DFT results

We ran r2SCAN on Sr2PdLiAs2 (space group P-6m2, No. 187) ([010] axis strained uniaxially by +1%) and found that its atomic volume is 23.7 Å3/atom.

When LuScSb (space group I4/mmm, No. 139) is calculated with PBEsol, the DOS within ~0.2 eV of EF is 1.251 states/eV per atom, the Hill-averaged shear modulus GH is 41.45 GPa, the VRH Young's modulus is 105.4 GPa, the C11 is 110.3 GPa, the C12 is 55.23 GPa and the C13 is 52.90 GPa.

We ran PBEsol+DMFT on BaSrCo4P8 (space group P4/mmm, No. 123) and found that its computed bandgap energy is 0.00 eV.

We ran PBE0@PBE on Hg3Mg5S7Se (space group P3m1, No. 156) ((0001) in-plane biaxial strain of -2%) and found that its computed direct gap Eg,dir is 2.168 eV.

When Sc4AgGa2In (space group R-3m, No. 166) (external pressure of 12 GPa) is calculated with r2SCAN, the volume strain εV is -10.85 %.

When InAl6P2As5 (space group Imm2) is calculated with PET-OMAD-S (machine-learned potential), the E_form is -0.42 eV atom⁻¹.

When W2Mo2CrN5 (space group P3m1, No. 156) ([0001] axis strained uniaxially by +0.75%) is calculated with PBEsol+DMFT, the long-time d-shell moment in the paramagnet (maximum over sites) is 1.986 μ_B and the maximum instantaneous local moment of a d shell is 2.697 μ_B.

We ran PBEsol on WRu8 (space group I4/mmm, No. 139) and found that its DOS within ~0.2 eV of EF is 1.100 states/eV per atom, its Hill-averaged shear modulus GH is 183.1 GPa, its VRH Young's modulus is 465.6 GPa, its C11 is 625.6 GPa, its C12 is 132.9 GPa and its C13 is 259.1 GPa.

When CdTlSbS (space group R3m, No. 160) is calculated with WC, the DOS within ~0.2 eV of EF is 0.079 states/eV per atom.

When ordered Ge1.75Si0.25C (space group P3m1, No. 156) is calculated with HSE06, the DOS within ~0.4 eV of EF is 0.131 states/eV per atom.

We ran MACE-MPA-0 (machine-learned potential) on La2Ir2Ag (space group Cmmm, No. 65) and found that its lowest zone-center optical phonon frequency (negative if imaginary) is 52.84 cm-1.

When Li3AgI4 (space group Pc, No. 7) is calculated with r²SCAN+D3(BJ)-ATM, the CBM effective mass is 0.35 mₑ.

When AlInSe3 (space group R3m, No. 160) is calculated with PET-OMAD-S+D3(BJ) (machine-learned potential), the Hill-averaged shear modulus GH is 9.76 GPa, the VRH Young's modulus is 27.38 GPa, the C11 is 81.39 GPa, the C12 is 48.64 GPa, the C13 is 23.99 GPa and the C33 is 69.96 GPa.

When PbSn2HgTe4 (space group Cmmm, No. 65) is calculated with PBEsol, the DOS within ~0.2 eV of EF is 0.272 states/eV per atom.

When Sr2Pd2GeSi (space group P4mm, No. 99) is calculated with vdW-DF2, the DOS within ~0.2 eV of EF is 0.729 states/eV per atom.

When In5GaP4Sb2 (space group Cm, No. 8) ((001) in-plane biaxial strain of +1.6%) is calculated with PET-OMat-S (machine-learned potential), the atomic volume is 29.1 Å3/atom.

When K2LiAs (space group Cmcm) is calculated with PBEsol, the E_form is -0.45 eV atom⁻¹.

When CdPbAs2 (space group Ama2) is calculated with WC, the E_form is 0.08 eV atom⁻¹.

When α-ZrCr2 is calculated with r2SCAN, the DOS within ~0.2 eV of EF is 0.615 states/eV per atom, the Hill-averaged shear modulus GH is 51.33 GPa, the VRH Young's modulus is 141.4 GPa, the C11 is 254.5 GPa, the C12 is 161.1 GPa and the C44 is 54.65 GPa.

When Sr3Al2O6 (space group R-3c) is calculated with r2SCAN, the C33 is 98.40 GPa, the C44 is 11.63 GPa, the Poisson's ratio (Voigt–Reuss–Hill average) is 0.365, the vL (polycrystal) is 5.054 km s⁻¹, the polycrystalline transverse sound velocity is 2.332 km s⁻¹ and the Debye temperature derived from elastic moduli is 315.0 K.

When GeSc2Se2Te2 (space group R-3m, No. 166) is calculated with PBEsol, the atomic volume is 27.6 Å3/atom.

We ran PBEsol on Y2VCo2 (space group Immm) (on the lattice of Y2TaCo2) and found that its DOS within ~0.2 eV of EF is 1.210 states/eV per atom.

We ran HSE06 on Ti2TaV3C4 (space group P-3m1, No. 164) and found that its DOS within ~0.2 eV of EF is 0.316 states/eV per atom, its spin polarization near the Fermi level is 17.83 % and its highest spin moment of any atom is 1.039 μ_B.

When Hf4CrCN4 (space group I4mm, No. 107) is calculated with MACE-MPA-0 (machine-learned potential), the atomic volume is 11.3 Å3/atom.

We ran r2SCAN on Y2FeO4 (space group I4/mmm) (at 6 GPa) and found that its atomic volume is 11.6 Å3/atom.

We ran BEEF-vdW on LaAg5 (space group F-43m, No. 216) and found that its atomic volume is 21.7 Å3/atom.

When Ag3AlS4 (space group Pc, No. 7) is calculated with HSE06 (remark: doubtful: it includes the strain energy of another functional's geometry), the ΔE relative to the I-42m configuration is 1.072 meV per atom.

We ran PBEsol on SrCuSeF (space group P4/nmm, No. 129) ((001) in-plane biaxial strain of +0.75%) and found that its CBM effective mass is 0.24 mₑ.

When Al3B3N3SbP2 (space group P31m, No. 157) ((0001) in-plane biaxial strain of +1.5%) is calculated with SCAN, the absorption edge at α = 10 μm⁻¹ is 2.782 eV, the reflectance at 589 nm is 26.27 %, the RI at 589 nm is 3.101, the imaginary part of the refractive index at 589 nm is 0.070, the RI at 193 nm is 2.649 and the imaginary part of the refractive index at 193 nm is 1.541.

When Mn4CoNi3 (space group Fmm2, No. 42) is calculated with PBEsol, the net spin moment is 0.00 Bohr magnetons per atom.

We ran HSEsol on Pd3AuSn6 (space group R-3m, No. 166) and found that its atomic volume is 21.4 Å3/atom.

We ran GW (G₀W₀@PBE) on MnV (space group Pm-3m, No. 221) and found that its DOS within ~0.2 eV of EF is 0.497 states/eV per atom and its average band velocity magnitude at EF is 3.107 10⁵ m/s.